Simulation summary

LaNbSe6, sheet | PBE | average DOS within approximately ±0.2 eV of the Fermi level: 0.408 states/eV per atom
delta-NbN | PBE | average DOS within approximately ±0.2 eV of the Fermi level: 0.477 states/eV per atom
WAsF (P-6m2), at the lattice parameters of WPF | LAK | average DOS within approximately ±0.2 eV of the Fermi level: 0.771 states/eV per atom
InScMn2O6 (P-3m1), ferromagnetic | LDA | average DOS within approximately ±0.2 eV of the Fermi level: 0.155 states/eV per atom | electron spin polarization in an energy window around EF: -34.89 % | max. atomic spin moment ms: 3.052 μ_B
GaAsS2Se2 (Pm) | PBEsol | average DOS within approximately ±0.2 eV of the Fermi level: 0.503 states/eV per atom
TaW2Nb2 (I4/mmm) | PBE | average DOS within approximately ±0.2 eV of the Fermi level: 0.853 states/eV per atom
Li2Ga2Se3Te (R3m), at the lattice parameters of In2Ga2Se3Te | PBE+D3(BJ) | average DOS within approximately ±0.2 eV of the Fermi level: 0.785 states/eV per atom
InAlPSb (P3m1) | PBEsol | average DOS within approximately ±0.2 eV of the Fermi level: 0.090 states/eV per atom